Mo$_{2}$TiWS$_{8}$ (Pmm2), V$_{S}^{×}$ center (next to 2 Mo and 1 W), vs. pure elements, 24 atoms/cell | PET-OMat-S (machine-learned potential) (remark: doubtful: it includes the strain energy of another functional's geometry) | formation energy: 3.04 eV
ZnRhSc$_{2}$ (Fm$\bar{3}$m), Zn$_{Sc}^{×}$ center, periodic cell with 32 atoms | DFT-PBEsol | density of states within about 0.4 eV of the Fermi level: 0.624 states/eV per atom
BiTi$_{2}$Zr$_{2}$Sb (I4mm) | DFT (r2SCAN) | formation energy: -0.55 eV/atom
Ag$_{6}$Pd$_{2}$Pt (C2/m), (100) facet, film thickness 16.9 Å | PET-OMat-S (machine-learned potential) | surface energy: 1.10 J/m2
SnIrSc (P$\bar{6}$2m), (10$\bar{1}$0) facet, film thickness 19.5 Å | DFT (r2SCAN) | mean distance to the nearest neighbour: 2.736 Å | distance between the film's outermost nuclei: 17.75 Å | shortest distance between two atoms: 2.683 Å
GaAlS3 (Pnma) | DFT-PBEsol | formation energy: -0.93 eV/atom
HfS$_{2}$ (R$\bar{3}$m), two-dimensional crystal, 1-layer | HSE06+D3 | electron affinity: 4.90 eV
Ba2CdAsBi (Cmc21) | DFT-PBEsol | volume: 34.7 Å³/atom
Na$_{4}$Sr$_{2}$SeS$_{3}$ (Cm) | BEEF-vdW | formation energy: -1.57 eV/atom
Sr3Pd4Sb4 (Pmmm), neutral Sr-on-Sb antisite (3-fold site), 33-atom cell, from the pure elements | TM (remark: doubtful: it includes the strain energy of another functional's geometry) | formation energy: 1.81 eV
scheelite VLuO$_{4}$, (101) facet, film thickness 13.5 Å | r2SCAN+rVV10 | surface energy: 1.37 J/m2
NiPdCo$_{2}$ (P$\bar{6}$m2), (11$\bar{2}$0) facet, film thickness 6.4 Å | HISS | computed band gap: 0.00 eV
NiIrY$_{2}$ (Fm$\bar{3}$m), Hf$_{Y}$ center, 1 out of 16 | DFT-PBEsol | substitution energy: -0.21 eV
CoPdNi2Si4 (Pm), Pt substituting for Ni (6-fold site), 25% Pt | mBEEF | density of states within about 0.4 eV of the Fermi level: 0.265 states/eV per atom
MnB$_{4}$, (010) thin film, ~11 Å thick, outermost B replaced by Ga | hybrid DFT (HSE06) (remark: doubtful) | work function: 4.23 eV
NiCo$_{5}$Mn$_{6}$ (Immm), (001) facet, film thickness 12.0 Å | hybrid DFT (HSE06) | work function: 4.00 eV
ZnIrSr$_{2}$ (R3m), Sr$_{i}^{×}$ center, vs. pure elements, 28 atoms/cell | r2SCAN+SOC (remark: doubtful: it includes the strain energy of another functional's geometry) | formation energy: 1.83 eV
Nb$_{3}$ZrN$_{4}$ (P$\bar{6}$m2), (11$\bar{2}$0) facet, film thickness 6.0 Å | hybrid DFT (HSE06) | density of states within about 0.2 eV of the Fermi level: 0.448 states/eV per atom
Si$_{2}$CGe (Fmm2), (110) facet, film thickness 6.5 Å | PET-OMat-S (machine-learned potential) | surface energy: 1.07 J/m2
Ta5Mo4Co, (110) film, about 9 Å thick, with Ru for the outermost Co | DFT (r2SCAN) | net magnetic moment: 0.09 μB/atom
MoCaO$_{4}$ (I4$_{1}$/amd), V$_{Mo}^{×}$ center, vs. pure elements, 48 atoms/cell | hybrid DFT (HSE06) (remark: doubtful: it includes the strain energy of another functional's geometry) | formation energy: 17.04 eV
YPo (Fm$\bar{3}$m), (001) facet, film thickness 6.2 Å | TM (remark: doubtful: it includes the strain energy of another functional's geometry) | surface energy: 0.23 J/m2
MnBaF$_{4}$ (Cmc2$_{1}$), Cr$_{Mn}$ center, 1 out of 4 | hybrid DFT (HSE06) (remark: not the ground state; doubtful: two programs disagree under PBEsol) | computed widest gap near the Fermi level: 3.594 eV | computed gap between filled and empty levels: 3.594 eV
Ga$_{2}$Zn$_{2}$YSr (P$\bar{3}$m1) | WC | density of states within about 0.2 eV of the Fermi level: 0.404 states/eV per atom
Ni$_{2}$Co$_{3}$O$_{8}$ (C2/m), (100) facet, film thickness 13.3 Å | MACE-MPA-0 (machine-learned potential) | surface energy: 1.03 J/m2
Ga$_{4}$Se$_{3}$Te$_{3}$ (Cm), (010) facet, film thickness 4.0 Å | DFT (r2SCAN) | ionization energy: 5.68 eV
GaIn$_{2}$PSb$_{2}$ (I$\bar{4}$m2), (100) facet, film thickness 6.6 Å | DFT (LDA) (remark: doubtful: it includes the strain energy of another functional's geometry) | surface energy: 0.66 J/m2
HgCaSrP$_{2}$ (Cmc2$_{1}$), Ba$_{Sr}$ center, 1 out of 6 | HISS | computed widest gap near the Fermi level: 1.442 eV | computed gap between filled and empty levels: 1.442 eV
Sc$_{5}$SiSe$_{4}$ (I4/m), (100) facet, film thickness 4.3 Å | HSEsol | density of states within about 0.2 eV of the Fermi level: 0.320 states/eV per atom
Heusler GaMnCo$_{2}$ (Fm$\bar{3}$m), (110) facet, film thickness 6.0 Å | DFT-PBEsol | surface energy: 2.45 J/m2
InMoNb$_{14}$ (P4/mmm), V$_{Nb}^{×}$ center (site 1 of 5), periodic cell with 32 atoms | DFT (r2SCAN) | density of states within about 0.4 eV of the Fermi level: 1.067 states/eV per atom
TcSrO$_{3}$ (Imma), H$_{i}^{×}$ center, periodic cell with 30 atoms | HSE12s | density of states within about 0.4 eV of the Fermi level: 0.327 states/eV per atom